DFT results

We ran LDA on orthorhombic Pt2Ni3Cu2Al7 [Amm2] and found that its D(E) averaged from about 0.4 eV below to about 0.4 eV above EF is 0.268 states/eV per atom. When RhNi3 [Pm-3m] is calculated with HSEsol, the calculated band gap is 0.00 eV. When the (100) tetragonal BaAuIn2Ge surface [I4mm] (4.7 Å slab) is calculated with r2SCAN+SOC, the surface energy is 0.69 J/m2. We ran r2SCAN on Mg5Hf3 [P4/mmm] and found that its heat of formation is 0.02 eV/atom. When cobalt substituting for ruthenium (Co_Ru) (next to 8 Al, 2 Ni and 4 Ru) in tetragonal Ru5Ni2Al7 [P4/mmm] (20% Co-doped) is calculated with LDA, the D(E) averaged from about 0.4 eV below to about 0.4 eV above EF is 0.596 states/eV per atom, the M_tot per cell is 0.000 μB and the maximum site-projected spin moment is 0.000 μB. When a neutral selenium-on-copper antisite defect (Se_Cu) in monoclinic NaCuMnSe2 [Cm] (30-atom simulation cell, with respect to the elemental phases) is calculated with PBEsol, the E_f is 1.19 eV. We ran r2SCAN+D3(BJ) on the (100) orthorhombic V3C surface [Pmmn] (8.3 Å slab) and found that its magnetic moment is 0.22 μB/atom. We ran sX-LDA on rhombohedral cesium strontium bromide [R-3] and found that its calculated smallest valence-to-conduction band gap at the same k-point is 5.156 eV. When the (100) tetragonal Sc2AlSi2 surface [P4/mbm] (16.4 Å slab) is calculated with PBEsol, the D(E) averaged from about 0.2 eV below to about 0.2 eV above EF is 0.468 states/eV per atom. We ran PBEsol on a neutral In-on-Ga antisite in MgInGaTe4 [I-4] (35-atom cell, from the pure elements) and found that its E_f is 0.06 eV. We ran SevenNet-0 (machine-learned potential) on monoclinic ordered Hf0.25Ti0.75TaCr [P2/m] and found that its heat of formation is 0.01 eV/atom. When neutral oxygen at an interstitial site (O_i) in cubic HfGe [Fm-3m] (32-atom cell, Ge-rich growth conditions) is calculated with MACE-MPA-0 (machine-learned potential), the E_f is -2.28 eV. We ran LDA on rhombohedral BaPb3 [R-3m] and found that its D(E) averaged from about 0.4 eV below to about 0.4 eV above EF is 0.501 states/eV per atom. We ran HISS on a neutral vacant sulfur site (Va_S) in tetragonal USiS [P4/nmm] (supercell of 24 atoms) and found that its M_tot per cell is 17.88 μB and its maximum site-projected spin moment is 1.910 μB. When the (110) cubic MnAu2Zn surface [Fm-3m] (6.6 Å slab) is calculated with PBEsol, the surface energy is 1.18 J/m2. We ran PBEsol on nitrogen substituting for oxygen (N_O) (site 4 of 4) in orthorhombic BaPbHf2O6 [Pmm2] (8.33% N-doped) and found that its M_tot per cell is 1 μB and its maximum site-projected spin moment is 0.441 μB. When MoAl [P4/nmm] is calculated with PBEsol, the D(E) averaged from about 0.4 eV below to about 0.4 eV above EF is 0.532 states/eV per atom, the G_VRH is 106.3 GPa, the VRH-averaged elastic modulus E is 265.4 GPa, the elastic stiffness c11 is 304.9 GPa, the elastic stiffness c12 is 90.20 GPa and the elastic stiffness c13 is 132.1 GPa. When a (11-20) film of BaCdOS (about 8 Å thick (on the ordered crystal's own axes), with Pb for the outermost Ba) is calculated with PBEsol, the average distance from each atom to its closest neighbor is 2.240 angstrom, the height difference Δz between the highest and lowest atoms is 6.394 angstrom and the nearest-neighbour distance from a substitution site to the rest of the slab is 2.155 angstrom. When zinc substituting for nickel (Zn_Ni) in hexagonal TiNiGe [P-62m] (16.7% Zn-doped) is calculated with LDA (remark: doubtful: the average over energy may be far from the value at the Fermi level itself, and can even change the other way), the D(E) averaged from about 0.4 eV below to about 0.4 eV above EF is 0.713 states/eV per atom. When the (010) orthorhombic NbCoB2 surface [Pnma] (4.7 Å slab) is calculated with LDA, the calculated band gap is 0.00 eV. We ran r2SCAN+rVV10 on nickel substituting for gold (Ni_Au) (next to 7 In and 1 Sb) in trigonal Au3In4Sb2 [P3m1] (on 1 of 12 sublattice sites) and found that its D(E) averaged from about 0.4 eV below to about 0.4 eV above EF is 0.331 states/eV per atom. We ran PET-OMAD-S (machine-learned potential) on monoclinic ordered AgGaS0.5Te1.5 [C2] and found that its G_VRH is 17.00 GPa, its VRH-averaged elastic modulus E is 45.62 GPa, its polycrystalline Poisson's ratio ν (Hill average) is 0.342, its polycrystalline longitudinal sound velocity is 3.480 km s⁻¹, its polycrystalline shear wave velocity is 1.707 km s⁻¹ and its θD^el is 189.3 K. We ran rev-vdW-DF2 on the (11-20) hexagonal ordered Ba0.5Ca0.5As surface [P-6m2] (11.8 Å slab) (remark: doubtful: it includes the strain energy of another functional's geometry) and found that its surface energy is 0.87 J/m2. When N substituting for O (site 8 of 8) in Ta3NbO10 [Cm] (5% N) is calculated with optB86b-vdW (remark: doubtful), the calculated maximum bandgap in the neighbourhood of the Fermi energy is 0.912 eV. We ran HSE06 on a (001) slab of NbRh (thickness ≈ 11 Å, Zr substituted for the outermost Nb) and found that its calculated band gap is 0.00 eV. We ran r2SCAN+D3(BJ)-ATM on tetragonal CsAuO [I4/mmm] and found that its heat of formation is -0.96 eV/atom. When Ta11Ru [Immm] is calculated with r2SCAN, the D(E) averaged from about 0.4 eV below to about 0.4 eV above EF is 1.007 states/eV per atom. We ran r2SCAN+D3(BJ)-ATM on a neutral Sn vacancy in MgZn3Sn2O8 [C2/m] (28-atom cell, from the pure elements) and found that its E_f is 10.51 eV. We ran PBEsol on manganese substituting for hafnium (Mn_Hf) (13-fold site) in tetragonal Hf5Te4 [I4/m] (on 1 of 15 sublattice sites) and found that its substitution energy is 1.70 eV. When a freestanding sheet of monoclinic PbGe2Br6 [C2/m] (1 layer thick) is calculated with rVV10, the CBM depth below vacuum is 4.48 eV. When a neutral native tin interstitial (Sn_i) in hexagonal SnMoTe4 [P-6m2] (supercell of 24 atoms) is calculated with HISS, the D(E) averaged from about 0.4 eV below to about 0.4 eV above EF is 0.259 states/eV per atom. We ran PBEsol on CoPt5 [P4/mmm] (remark: without LO-TO splitting) and found that its highest-frequency Γ mode without LO–TO splitting is 250 1/cm.